Calculated properties

decomposition of SiHCl₃* to SiHCl₂* + Cl* over silicon-terminated TaSi₂(101̄2) with preadsorbed iodine (6.5 atoms/nm²), in-plane cell area 1.53 nm² by optB88-vdW//rev-vdW-DF2 (remark: the same calculation in rev-vdW-DF2 missed its lab check on clean surfaces' barriers; the surface itself rearranges; the layer rearranges into a higher form than its reference, and a lower one may exist; the search may have missed a lower arrangement of the layer) -> TS energy vs. gas-phase reactant 2.49 eV
bare rutile GeO₂(110), ordered monolayer of the phosphonic acid C8H19O3P (R-PO(OH)2 → RPO3H* + H*, R = octyl, H* on a surface anion), packing density 4.2 molecules/nm², 3 per supercell by rev-vdW-DF2 (remark: this kind of calculation missed its lab check; sensitive to the slab's thickness; such tilts were far too large; not every molecule is bonded to the surface; a proton has passed between the heads, so the equation gives their average form) -> average tail tilt angle from the surface normal 38.7 deg
reactant-side complex (gas-phase protolysis, W(OH)₂Cl₄ + H₂O → W(OH)₃Cl₃ + HCl), total electron spin 0 by ωB97X-D3(BJ) -> H-Cl bond distance (bond that forms during the reaction) 2.61 angstrom, bond order (Mayer) of the H–Cl bond formed on going from reactants to products 0.04
oxidative addition reaction Mo(C₆H₆)(CO)₂ + HCl → MoH(C₆H₆)Cl(CO)₂ in the gas phase by ωB97X-D3(BJ) -> ΔS‡ for the singlet path at 298 K and a pressure of 1 bar, referenced to separated reactants -134.3 J/(mol K), ZPVE correction to ΔH‡ (singlet path, separated-reactant reference) -1.8 kJ/mol
the reaction NiCp(NO)* → Ni(cyclo[CCHCHCHCH])(NO)* + H* on Al-terminated NiAl(100) by harmonic transition-state theory on rev-vdW-DF2 (remark: this method missed its lab check on barriers; it probably has a faster way to split) -> log10 of the reactive sticking coefficient at 300 °C 0.0
4H-silicon carbide in P6₃mc, Ga substituting for Si next to Mg substituting for Si, 4H polytype, charge 0, spin 3/2, on the hexagonal site of Si and the quasi-cubic site of Si, about Cs symmetry, nucleus: Ga with 4 C at 1.99 Å, part of the defect, 1.99 Å from the atom with the most spin by hybrid DFT (HSE06) (remark: the isotropic part lacks core polarization) -> smallest-magnitude principal value of the ⁶⁹Ga hyperfine tensor -27.4 MHz, gallium-69 hyperfine parameter along the principal axis of second-strongest coupling -34.9 MHz, principal value of A(⁶⁹Ga) with the greatest magnitude -36.5 MHz
zinc-blende boron nitride, C substituting for B next to a vacant B site, charge +1, spin 3/2, about Cs symmetry, nucleus: N with 1 C at 1.45 Å and 2 B at 1.56 Å, 2.82 Å from the atom with the most spin by r²SCAN on HSE06 geometries -> e²Qq/h (¹⁴N) 2.49 MHz, net spin within the atom's Voronoi cell 0.384 electrons
H₂O₂ on the methylcyclopentadienyl-modified Rh(111) slab (initial MeCp surface density 1.9 per nm²), in-plane cell area 1.57 nm² by RPBE//rev-vdW-DF2 (remark: the same calculation in rev-vdW-DF2 missed its lab check on clean surfaces) -> adsorption energy E_ads (negative = bound) -0.03 eV
the aqueous conversion of [Hf(C5H7O2)2(OH)2(H2O)] (capped octahedral, singlet, ligand bound by 4 carbonyl O) to [Hf(C5H7O2)2(OH)2] (octahedral, singlet, ligand bound by 4 carbonyl O), balanced by liquid water; ligand, in any protonation state: acetylacetonate by ωB97M-V/SMD//B3LYP-D4 with 12 explicit outer waters and a learned potential's vibrations (remark: not checked against measurements; unsure by about 10 kJ/mol) -> ΔG°(25 °C) 27.0 kJ/mol
amorphous Hf2Si2O5N2, reaction Si-O + H2 → Si-H + H-O of one molecule with one Si-O bond, mean over 3 typical bonds by r²SCAN on r²SCAN+rVV10 geometries (remark: barely checked against measurements; a learned potential made the glass; probably about 0.2 eV too low, to judge by coupled cluster on molecules; the search is unsure in glasses with a metal; at some sites the attacked bond doesn't fully break; the search may have missed a lower form; at some sites a higher saddle may lie on the way) -> reaction barrier measured from the free molecule and the empty glass 2.71 eV, ΔE‡ relative to the molecule's lowest minimum beside the bond 2.45 eV
nitrided SiO2 on Si(001), O atom (bonded to 2 Si at 1.62 Å with an angle of 131°; 3.5 Å from the defect's centre; 2.0 Å into the amorphous SiO2 from the interface) at a Si dangling bond (backed by three Si) with added Cl (charge 0; 0.4 Å into the Si from the interface) in a stack by HSE06 ΔSCF (remark: atoms' shifts narrowly missed their lab check; one small model of the interface) -> ΔBE(O 1s) vs. the interior mean of defect-free amorphous SiO₂ -0.31 eV
reaction Ru(C6H6)(chd)* → Ru(cyclo[CH2CHCHCHCHCH])(C6H6)* + H* on Al/Ru-terminated RuAl(110), chd: 1,3-cyclohexadiene by harmonic transition-state theory on RPBE//rev-vdW-DF2 (remark: the barrier may be too low, as DFT didn't follow the whole path) -> log10 of the reactive sticking coefficient at 300 °C -12.1
hydroxylated (001) surface of anatase TiO₂ with 4.7 terminal OH groups per nm², surface Ti atom (bonded to 6 O; 1.4 Å below the adsorbate-free surface's top heavy atom) beside the adsorbed product of the step O-H* + Ti(OEt)4 → O-Ti(OEt)3* + EtOH, adsorbed at an areal density of 0.78/nm² by r²SCAN ΔSCF on r²SCAN+rVV10 geometries (remark: its lab check passed, but had no case like this; the real surface's full reconstruction is left out; the product may have lower forms; less sure for a transition metal in a compound) -> Ti 2p3/2 relative binding energy (substrate line set to zero) -0.39 eV, initial-state contribution to the Ti 2p3/2 core-level shift relative to the substrate peak -0.58 eV, relaxation contribution to the Ti 2p3/2 chemical shift with respect to the substrate peak 0.19 eV
monoclinic hafnium oxide in P2₁/c, Ba substituting for Hf next to a H interstitial defect, spin state with total moment 0 μB for defect charge +1 and 1 μB for defect charge 0 by hybrid DFT (HSE06) (remark: one charge is never the lowest (negative U); from an extrapolated curve; such barriers missed their lab check, and real ones can be far lower) -> classical e⁻ capture barrier (CCD curve crossing, q_initial = +1) 0.01 eV, Eb (Marcus), electron capture, q = +1 0.07 eV
an O dangling bond (backed by three Hf) with F in place of the O near the interface of amorphous HfO2 on monolayer MoS2, 2.0 Å into the amorphous HfO2 from interface 1 by HSE06+D3(BJ) (remark: one site in one model) -> net spin polarization N↑ − N↓ in charge state 0 0.00 Bohr magnetons, closest-neighbor bond length of the F atom, to Hf, charge state 0 2.220 angstrom, IAO partial charge on F (charge state 0) -0.56 e
fluorine incorporated in place of oxygen in an amorphous InGaZnO₄ network quenched at 3 kelvin per picosecond by DFT (r2SCAN) (remark: a learned potential made the glass; not checked against measurements; some of the neutral vacancies are shallow in r2SCAN, and may ionise in a larger cell) -> standard deviation over sites of the Fermi level, counted upwards from the conduction band minimum, at which the ion takes two electrons and parts into a neutral O vacancy and a distant ion (charge +1) 0.20 eV
P on Si's site with added H near the interface of SiO2 on Si0.75Ge0.25(001) strained to Si, in the Si₀.₇₅Ge₀.₂₅, 3.5 Å away from interface 1 by hybrid DFT (HSE06) (remark: one site in one model; the passivant doesn't stay bonded at the defect) -> net spin polarization N↑ − N↓ in charge state 0 0.00 Bohr magnetons
zinc sulfide in F4̄3m, pure shear stress on the (111) plane in the [112̄] direction by HSE06 on r²SCAN geometries (remark: on a coarse k-mesh that may miss the band edges) -> energy gap Eg at the strain of maximum r2SCAN stress 1.85 eV
amorphous SiO2 with 4.1 OH per nm², band of the Mo-O stretch of O bonded to Mo (one mode per cell) at the reacting site before the step O-H* + O-MoOCl3* → (O)2MoOCl2* + HCl (earlier: MoOCl4 binds at O-H and loses Cl as HCl), 1.5 nm² cell by DFT-PBEsol (remark: such values missed their lab check in r2SCAN+rVV10; one small patch, and a learned potential made the glass) -> band position (harmonic approximation) 1029 cm⁻¹
substrate-free HfO₂ film 6 cation layers thick, cut parallel to the (001) plane of the antipolar Pbca crystal, indexed with a = 10.0 Å, b = 5.2 Å, c = 5.0 Å, no adsorbates, Gd-doped in the first cation layer, 2 Gd on Hf sites and 1 O vacancy per 52 Å² cell by LDA on r²SCAN+rVV10 geometries (remark: not checked against measurements) -> dopant solution energy (bixbyite Gd₂O₃ consumed, monoclinic HfO₂ formed) -0.432 eV per Gd, doping-induced change in the vacuum level difference (dopant-side surface minus opposite surface) -1.66 eV
c-silicon, substitutional Pt next to a C interstitial defect, total magnetic moment 1 μB for q = +1 and 0 μB for q = 0, metastable configuration at q = +1 by DFT (r2SCAN) (remark: the same atoms are lower as another defect; the spin is unsure; such values missed their lab check) -> emission linewidth at 0 K for electron capture by the +1 charge state 0.08 eV
thermal ALD of Co on Co(0001) using Co(CH₂CHCH₂)(CO)₃ and H₂O₂, doses: 10 Pa for 2 s then 100 Pa for 10 s, with 5 s purges by a mean-field microkinetic model on optB88-vdW//rev-vdW-DF2 (worse than guessing on published processes) (remark: this model missed its lab check; the model has no sink for the precursor's carbon, so any that stays limits growth; saturation is unsure, as dense layers rebuild the surface) -> low-temperature edge of the ALD window for temperatures scanned from 50 to 400 °C 250 °C
Cu6Sn5 in C2/c, η′-phase structure, axes b < c < a, β = 98°, in shear on (100) along [010], other stresses relaxed by RPBE (remark: the same calculation in r2SCAN missed its lab check; earlier instabilities weren't tested) -> ideal shear strength τ_max (first peak of true stress vs. strain) 4.48 GPa
CdMg₃Te₄ in P4̄3m, Ba substituting for Mg, atomically ordered alloy by r²SCAN+rVV10 (remark: this charge state isn't settled) -> nearest-neighbour Ba–Te distance, charge state +1 3.26 angstrom, magnitude of the Ba displacement from its lattice site for defect charge +1 0.53 angstrom, nearest-neighbour Ba–Te distance, charge state 0 3.29 angstrom, magnitude of the Ba displacement from its lattice site for defect charge 0 0.07 angstrom
SiCl₂CH₃* → CH₃* + SiCl₂* on Co/Si-terminated CoSi₂(110) by optB88-vdW//rev-vdW-DF2 (remark: the same calculation in rev-vdW-DF2 missed its lab check) -> energy barrier for the surface reaction from the adsorbed initial state 1.04 eV
AlGa₇As₈ in F4̄3m, Ta substituting for Ga, atomically ordered alloy, substitution at the 4a Wyckoff site, 4 neighbouring As atoms, average site–As distance 2.46 Å by DFT (r2SCAN) -> net atomic charge of Ta from Bader analysis, defect charge state +2 1.56 e, net atomic charge of Ta from Bader analysis, defect charge state +1 1.45 e, net atomic charge of Ta from Bader analysis, defect charge state 0 1.29 e
bare Cu(110) surface, ordered monolayer of the phosphonic acid C6H7O3P (R-PO(OH)2 → RPO3H* + ½ H2, R = phenyl), packing density 3.72 molecules/nm², 1 per supercell by rev-vdW-DF2 (remark: not checked against measurements; a thicker slab binds a little more weakly) -> monolayer formation energy per molecule from the uncoated substrate and the vapor (negative values favorable) -2.28 eV, area-normalised energy of reaction between the uncoated substrate and the vapour (negative when exothermic) -8.5 eV/nm²
aqueous-phase scission of the hafnium–oxygen bond in Hf(OH)F₂-OHf(OH)₃ (a molecular model for HfO₂) by the F⁻ ion, 3 added explicit waters, c(etchant) = 1 mol/L, via initial addition of the new group to the metal by ωB97M-V/SMD//B3LYP-D4 (remark: this method missed its lab check; includes the metal's uptake of water; the metal may hold too few waters; forms with a further bridge, which can be much lower, were left out) -> ΔGRC relative to isolated reactants (T = 25 °C) -87.6 kJ/mol, Gibbs free energy of the first transition state (Hf-F bond formation) relative to the separated reactants at 25 °C -75.8 kJ/mol, free energy at 25 °C of the intermediate with the bond unbroken and a new non-aqua ligand on the metal centre, relative to the isolated reactants -163.8 kJ/mol, Gibbs free energy change ΔG on going from the separated reactants to the second TS (Hf–O scission) at 25 °C -91.9 kJ/mol, ΔG(separated reactants → product complex) at 25 °C -112.6 kJ/mol
bulk ScF3 in Pm-3m, etch reaction ScF3(s) + 2 Htfac(g) → ScF(tfac)2(g) + 2 HF(g) (tfac = trifluoroacetylacetonate) by rev-vdW-DF2//r²SCAN+rVV10 (remark: only r2SCAN+rVV10 has a lab check's verdict) -> overall energy of reaction per atom etched 2.27 eV
TS for the homogeneous vapor-phase exchange of ligands that converts WH₃F₃ and SiH₄ into WH₄F₂ and SiH₃F, on the singlet potential energy surface by ωB97X-D3(BJ) -> forming Si–F bond length 1.84 angstrom, forming-bond Si-F Mayer BO 0.57
amorphous oxide with a metal composition of In:Ga:Zn = 3:2:1, H atom (neighbours Zn at 1.73 Å (which has 4 O), In at 1.99 Å (4 O); nearest O at 2.51 and 2.57 Å) at interstitial H (charge -1; as H on metal; nearest metals Zn at 1.7 Å, In at 2.0 Å, Ga at 3.0 Å, In at 3.3 Å and Zn at 3.4 Å) by HSE06 on r²SCAN geometries (remark: such values missed their lab check, which had only other elements; a learned potential made the glass; usually not the lowest form at this charge; includes a lasting rearrangement of the glass) -> ²H quadrupole coupling constant C_Q 0.066 MHz, η (EFG) 0.03
amorphous oxide with a metal composition of In:Ga:Zn = 3:1:1, H atom (neighbours Zn at 1.75 Å (which has 3 O), In at 1.85 Å (3 O); nearest O at 2.27 and 2.63 Å) at an O vacancy with one H 2.2 Å away (charge 0; as H on metal; the missing O was bonded to 2 In and 1 Ga; the metals nearest to the vacant site are In at 1.7 Å, Ga at 1.9 Å, In at 2.9 Å, Zn at 3.2 Å and In at 3.4 Å) by DFT (r2SCAN) (remark: not checked against measurements; a learned potential made the glass; it may ionize in a larger cell; this form is never the stable one in HSE06) -> isotropic part of the ¹H hyperfine tensor 257 MHz, ¹H A-tensor principal value (smallest by absolute value) 253 MHz, middle eigenvalue of the ¹H hyperfine matrix (ordered by magnitude) 255 MHz, largest-magnitude principal value of the ¹H hyperfine tensor 262 MHz